Crystal & Symmetry & System & Method & Result \\
\hline
FePt2Ni & P2/m & - & DFT (LDA) & theoretical band gap 0.00 eV \\
rhombohedral AsGaCl$_{6}$ & R$\bar{3}$ & - & LDA (VWN) & theoretical minimum direct energy gap 2.090 eV \\
tetragonal ScMnPb & P4/nmm & lattice fixed to that of ScMnGe & DFT-r2SCAN & magnetic moment 1.22 μB per atom \\
rhombohedral Cd$_{2}$BiSbO$_{6}$ & R$\bar{3}$ & - & HSE06+BSE & 589 nm reflectivity 18.27 %; refractive index at a wavelength of 589 nm 2.493 \\